1. PbGeBr2Cl2 (space group Pm, no. 6): optB86b-vdW mean atomic volume 29.4 A^3/atom